{"formula": "interstitially O-doped asymmetric Σ75 52.2° (3 4̄ 0)/(2 1̄1 10) GB of CsCl-type NiAl", "case": "rank 45 among 141 sites, lowest MLIP energy first, solute density 0.81 nm⁻²", "xc": "r²SCAN", "shortest O-Al distance [Å]": 1.74, "Voronoi volume of the O solute [Å³]": 10.1}
{"formula": "Al (aluminum)", "sg": "Fm3̄m", "case": "Cu_Al-O_i pair, 108-site cell, 2.17 Å separation, no common host neighbours, O with 3 Al neighbours", "xc": "r²SCAN", "shortest O-Al distance [Å]": 1.82}